DFT results

We ran r2SCAN on Fe2NiPb in F-43m and found that its mean atomic volume is 14.3 Å³ per atom. We ran PET-OMat-S (machine-learned potential) on YSc2GaN4 in #65 and found that its bulk modulus K is 174 GPa.